Simulation summary

crystal	symmetry	theory	remark	voltage to remove the most loosely bound lithium atom [V]	Eb of the most loosely bound Li atom [eV]
Li3Nd3Te2O12	Ia-3d	r2SCAN	may include the filling of a band	5.88	5.88
Li3Sc(BO3)2	P21/c	r2SCAN	may include the filling of a band	5.03	5.03